Ga2Pt2ScCa (#164) / DFT-HSE06 / computed band gap: 0.00 eV
dizirconium silicide (#140), palladium at the silicon position, 1 of 8 replaced / DFT-HSE06 / density of states within about 0.4 eV of the Fermi level: 0.507 states/eV per atom
MgRb3H5 (#140), gallium at the magnesium position, 1 of 4 replaced / DFT-r2SCAN / substitution energy: 1.75 eV
GaNb4C2P (#187), tin at the gallium position, 1 of 4 replaced / rev-vdW-DF2 / density of states within about 0.4 eV of the Fermi level: 0.402 states/eV per atom
Ni2Ta2GeSi (#26), aluminum at the silicon position, 1 of 4 replaced / PET-OMat-S (machine-learned potential) / substitution energy: 1.10 eV
HgCd4S3Se2 (010) (#160), slab thickness = 6.3 Å / HLE16 / ionization energy: 7.23 eV
In3Pd2 (#164) / DFT-PBEsol / density of states within about 0.2 eV of the Fermi level: 0.287 states/eV per atom
La3YBi4 (Cmmm) / PET-OMat-S (machine-learned potential) / elastic Debye temperature: 172.7 K